* AgGaSeSO8 (C2/m), C2/m order with 100% unlike pairs: SCAN+rVV10 average volume per atom 12.5 Å³/atom
* trigonal MgCd2Zn3S6 (P3m1, No. 156), ε_biax = +2% in the (11-20) plane: HSE a-axis lattice constant 4.008 angstrom, unit-cell parameter c 19.96 angstrom, crystallographic density Dx 3.883 g/cm^3, avg. NN distance rNN 2.424 angstrom, shortest S nearest-neighbour distance 2.367 angstrom, longest S bond length in the first coordination shell 2.567 angstrom
* monoclinic Co10CuRu (Cm, No. 8): PET-OMat-S (machine-learned potential) (remark: without LO-TO splitting) top zone-centre optical mode 297 cm⁻¹
* orthorhombic Sc3S (Cmcm, No. 63), ε_[010] = -3%, uniaxial: r²SCAN DOS within ~0.2 eV of EF 0.960 states/eV per atom, E_strained − E_unstrained 6.318 meV atom⁻¹, uniaxial stress σ (positive in tension) -2.941 GPa
* monoclinic Pb2Zr3O8 (C2/m, No. 12): r²SCAN average volume per atom 16.0 Å³/atom
* tetragonal Co2PdGeSi2 (P4/mmm, No. 123), P = 6 GPa: PET-OMat-S (machine-learned potential) (remark: doubtful: it relaxed to a cell whose proportions differ from the given one's by over 8%) average volume per atom 12.2 Å³/atom
* tetragonal Sr4Zr3O10 (I4/mmm, No. 139), ε_[110] = -1%, uniaxial: TASK calculated direct band gap 4.691 eV
* Lu3SbO3 (C2/m): GGA-PBEsol lowest optical phonon frequency at Γ (imaginary shown as negative) 53.52 cm⁻¹
* orthorhombic ZnGaNO (Pca2_1, No. 29): PBE0 real part of the complex refractive index at 589 nm 2.056, real part of the complex refractive index at 193 nm 2.237, extinction coefficient at 193 nm 0.353
* monoclinic Ta2Ti2S6TeSe (Cm, No. 8): HSE calculated band gap 0.00 eV
* trigonal KIrS2 (P-3m1, No. 164): DFT-LDA heat of formation -0.88 eV per atom
* rhombohedral SnCd4Se4Te (R3m, No. 160): HSE DOS within ~0.2 eV of EF 0.107 states/eV per atom
* monoclinic MnPt10 (C2/m, No. 12): GGA-PBEsol DOS within ~0.4 eV of EF 1.217 states/eV per atom, near-EF spin polarization 14.16 %, largest atomic spin magnetic moment 3.590 Bohr magnetons
* monoclinic C2H3AuClN (P2_1/m, No. 11): HSE06+D3(BJ) average volume per atom 14.2 Å³/atom
* Li2Pb2Se3 (C2/m): PET-MAD-S 1.6 (machine-learned potential) lowest optical phonon frequency at Γ (imaginary shown as negative) 41.63 cm⁻¹
* hexagonal InAlS3 (P6_3/mmc, No. 194), ε_biax = +2% in the (10-10) plane: HSE06@PBE calculated band gap 2.00 eV